| compound | space group | case | method | result |
|---|---|---|---|---|
| monoclinic Dy4MgS7(101) slab | Cm | - | r2SCAN+rVV10 | surface energy 0.75 J/m² |
| RbMo3Cl7 | C2/c | - | r2SCAN+U+rVV10 | calculated band gap 3.16 eV |
| monoclinic CdSnSbP | Cc | - | G0W0@r2SCAN | electrons' onset of fast impact ionisation by G0W0 4.43 eV; calculated band gap by G0W0, as the ionisation rates use it 0.49 eV; holes' onset of fast impact ionisation by G0W0 3.5 eV; lifetime of electrons 15 eV above the conduction bottom by G0W0 0.47 fs |
| tetragonal Mg2PdIn2 | I4/mmm | - | DFT-r2SCAN | net moment 0.00 μB per atom |
| trigonal AlGeSe3 | P-31m | - | DFT-r2SCAN | electronic permittivity by r2SCAN 7.67 |
| rhombohedral ordered AlTe0.5Se0.5 | R3m | - | r2SCAN+rVV10 | shear modulus 17 GPa; Young's modulus 42 GPa |
| tetragonal TaMo2O6 | P42/mnm | - | r2SCAN+rVV10 | calculated band gap 0.00 eV |
| SiTeS | C2/m | (101) surface | DFT-r2SCAN | surface energy 0.02 J/m² |